| formula | space group | case | method | result |
|---|---|---|---|---|
| Cu$_{2}$ZnSiTeSe$_{3}$ | No. 1 | temperature: 600, bands: hse06, carriers: electrons, doping: 19 | AMSET without the carriers' screening of phonons (r2SCAN's bands fitted to HSE06's, with spin-orbit coupling) | Seebeck coefficient calculated with AMSET at 600 K and an electron concentration of 10¹⁹ cm⁻³ -216 μV K⁻¹; AMSET-calculated power factor (PF) at 600 K, maximised over electron concentration 11.7 μW/(cm K²); (S²σ)_max along the best-performing axis (n-type, T = 600 K, AMSET) 17.5 μW/(cm K²); AMSET n-type PF_best/PF_worst at 600 K and the optimal doping for the best axis 2.5; peak n-type ZT at 600 K with an assumed lattice thermal conductivity 0.48 |
| ordered InSb$_{0.5}$P$_{0.5}$ | No. 122 | - | AMSET without the carriers' screening of phonons (r2SCAN's bands fitted to HSE06's, with spin-orbit coupling) | Seebeck coefficient calculated with AMSET at 600 K and an electron concentration of 10¹⁹ cm⁻³ -79 μV K⁻¹; Fröhlich scattering rate for electrons in the pristine material at 600 K 12.7 per ps; POP share of the total electron scattering rate at 600 K (pure crystal) 92 % |
| BeZnSi2P4 | I-42m | temperature: 600, bands: hse06, carriers: electrons, doping: 19 | AMSET without the carriers' screening of phonons (r2SCAN's bands fitted to HSE06's, with spin-orbit coupling) | Seebeck coefficient calculated with AMSET at 600 K and an electron concentration of 10¹⁹ cm⁻³ -356 μV K⁻¹; AMSET-calculated power factor (PF) at 600 K, maximised over electron concentration 40.5 μW/(cm K²); (S²σ)_max along the best-performing axis (n-type, T = 600 K, AMSET) 46.7 μW/(cm K²); AMSET n-type PF_best/PF_worst at 600 K and the optimal doping for the best axis 1.7; peak n-type ZT at 600 K with an assumed lattice thermal conductivity 0.91 |
| ZnBe$_{3}$Te$_{4}$ | No. 121 | temperature: 600, bands: hse06, carriers: electrons, doping: 19 | AMSET without the carriers' screening of phonons (r2SCAN's bands fitted to HSE06's, with spin-orbit coupling) | Seebeck coefficient calculated with AMSET at 600 K and an electron concentration of 10¹⁹ cm⁻³ -412 μV K⁻¹; AMSET-calculated power factor (PF) at 600 K, maximised over electron concentration 35.0 μW/(cm K²); (S²σ)_max along the best-performing axis (n-type, T = 600 K, AMSET) 39.0 μW/(cm K²); AMSET n-type PF_best/PF_worst at 600 K and the optimal doping for the best axis 1.4; peak n-type ZT at 600 K with an assumed lattice thermal conductivity 0.98 |
| SiTeS | No. 14 | - | AMSET without the carriers' screening of phonons (r2SCAN's bands fitted to HSE06's, with spin-orbit coupling) | Seebeck coefficient calculated with AMSET at 600 K and an electron concentration of 10¹⁹ cm⁻³ -464 μV K⁻¹; Fröhlich scattering rate for electrons in the pristine material at 600 K 86.7 per ps; POP share of the total electron scattering rate at 600 K (pure crystal) 81 % |
| SrNb$_{8}$O$_{14}$ | No. 55 | temperature: 600, bands: hse06, carriers: electrons, doping: 19 | AMSET without the carriers' screening of phonons (r2SCAN's bands fitted to HSE06's, with spin-orbit coupling) | Seebeck coefficient calculated with AMSET at 600 K and an electron concentration of 10¹⁹ cm⁻³ -393 μV K⁻¹; AMSET-calculated power factor (PF) at 600 K, maximised over electron concentration 4.6 μW/(cm K²); (S²σ)_max along the best-performing axis (n-type, T = 600 K, AMSET) 10.6 μW/(cm K²); AMSET n-type PF_best/PF_worst at 600 K and the optimal doping for the best axis 8.2; peak n-type ZT at 600 K with an assumed lattice thermal conductivity 0.23 |
| CuCdAlTe3 | Cm | - | AMSET without the carriers' screening of phonons (r2SCAN's bands fitted to HSE06's, with spin-orbit coupling) | Seebeck coefficient calculated with AMSET at 600 K and an electron concentration of 10¹⁹ cm⁻³ -178 μV K⁻¹; Fröhlich scattering rate for electrons in the pristine material at 600 K 46.1 per ps; POP share of the total electron scattering rate at 600 K (pure crystal) 92 % |
| Ga4GeSb2Se | I-42m | - | AMSET without the carriers' screening of phonons (r2SCAN's bands fitted to HSE06's, with spin-orbit coupling) | Seebeck coefficient calculated with AMSET at 600 K and an electron concentration of 10¹⁹ cm⁻³ -201 μV K⁻¹; Fröhlich scattering rate for electrons in the pristine material at 600 K 15.4 per ps; POP share of the total electron scattering rate at 600 K (pure crystal) 87 % |